DFT results

Formula  Method  r(Ba-O), leaving ligand, reactant geometry [Å]  Total Wiberg-Mayer bond index to the leaving ligand  Relaxed force constant of the bond that breaks [N/m]  sum of Bader atomic charges over the leaving ligand in the reactant [e]  ΔE_elec for dissociation into unrelaxed fragments [kJ mol⁻¹]
gas-phase reaction Ba(OiPr)2 → Ba(OiPr) + OiPr  PBE0-D3(BJ)  2.253  0.33  175  -0.79  388